ZrCo2 [#194] / r2SCAN / density: 8.28 g/cm³ / cohesive energy: 5.25 eV/atom / states at Fermi level: 0.921 per eV per atom; vs measured: ZrCo2 (Fd-3m): density 8.46 g/cm³
Zr3Ti2Mn3 [#194] / r2SCAN / density: 6.12 g/cm³ / energy above competing phases: 110 meV/atom / cohesive energy: 4.50 eV/atom / states at Fermi level: 0.64 per eV per atom
BaMn2N2 [P21/m] / r2SCAN / density: 5.97 g/cm³ / energy above competing phases: -2 meV/atom / cohesive energy: 4.29 eV/atom
ordered Sr1.5Ca0.5RuH6 [#115] / r2SCAN / density: 4.08 g/cm³ / energy above competing phases: 7 meV/atom / cohesive energy: 3.37 eV/atom
MoPdAg2 [P2/m] / r2SCAN / density: 10.69 g/cm³ / energy above competing phases: 32 meV/atom / cohesive energy: 3.90 eV/atom / states at Fermi level: 0.36 per eV per atom
Si8B12P [#12], no spin / r2SCAN / density: 2.46 g/cm³ / cohesive energy: 5.50 eV/atom / states at Fermi level: 0.081 per eV per atom
TiMoPt2 [#51] / r2SCAN / density: 14.60 g/cm³ / energy above competing phases: 73 meV/atom / cohesive energy: 6.09 eV/atom / states at Fermi level: 0.62 per eV per atom
CaGa5Si3 [Pm] / r2SCAN / density: 4.33 g/cm³ / energy above competing phases: 132 meV/atom / cohesive energy: 3.47 eV/atom / states at Fermi level: 0.09 per eV per atom
FrRb2NaRu2O8 [P-3m1] / r2SCAN / density: 4.69 g/cm³ / energy above competing phases: 0 meV/atom
V3Mn4Ga [Im-3m] / r2SCAN / density: 6.81 g/cm³ / energy above competing phases: -5 meV/atom / cohesive energy: 3.99 eV/atom / states at Fermi level: 0.36 per eV per atom
ZrTa2C2 [R-3m] / r2SCAN / density: 11.73 g/cm³ / energy above competing phases: -9 meV/atom / cohesive energy: 8.20 eV/atom / states at Fermi level: 0.19 per eV per atom
NbNi3Se5 [P21/m] / r2SCAN+rVV10 / density: 6.62 g/cm³ / energy above competing phases: 55 meV/atom / cohesive energy: 4.42 eV/atom / states at Fermi level: 0.23 per eV per atom
NaSr6Ni3O12 [#5] / r2SCAN+U / density: 5.34 g/cm³
Ti2NbAl2 [C2/m] / r2SCAN / density: 4.87 g/cm³ / energy above competing phases: 40 meV/atom
CoVWN4 [#91] / r2SCAN / density: 8.09 g/cm³ / energy above competing phases: 195 meV/atom / cohesive energy: 5.61 eV/atom / states at Fermi level: 0.34 per eV per atom
MoNSeO7 [P1] / r2SCAN+rVV10 / density: 3.39 g/cm³ / energy above competing phases: 76 meV/atom / cohesive energy: 4.40 eV/atom
InSn2Bi [#59] / r2SCAN+rVV10 / density: 6.37 g/cm³ / energy above competing phases: 42 meV/atom / cohesive energy: 3.01 eV/atom / states at Fermi level: 0.07 per eV per atom
WFe3 [#63] / r2SCAN / density: 11.56 g/cm³ / energy above competing phases: 152 meV/atom / cohesive energy: 5.34 eV/atom / states at Fermi level: 0.72 per eV per atom
Zr16N15 [#229] / r2SCAN / density: 7.19 g/cm³ / cohesive energy: 7.14 eV/atom / states at Fermi level: 0.356 per eV per atom
FeOsO4 [C2/m] / r2SCAN+U / density: 8.07 g/cm³ / energy above competing phases: 26 meV/atom / states at Fermi level: 0.03 per eV per atom
Hg3BeS4 [#186] / r2SCAN+rVV10 / density: 6.93 g/cm³ / energy above competing phases: 59 meV/atom / cohesive energy: 2.73 eV/atom
Sc3TiMnP5 [#194] / r2SCAN+rVV10 / density: 3.76 g/cm³ / energy above competing phases: 57 meV/atom / cohesive energy: 5.23 eV/atom / states at Fermi level: 0.31 per eV per atom
Zr2AuIn2 [#131] / r2SCAN / density: 8.96 g/cm³ / energy above competing phases: 62 meV/atom / cohesive energy: 4.40 eV/atom / states at Fermi level: 0.28 per eV per atom
IrZnGa [C2/c] / r2SCAN+rVV10 / density: 13.13 g/cm³ / energy above competing phases: 5 meV/atom / cohesive energy: 4.50 eV/atom / states at Fermi level: 0.10 per eV per atom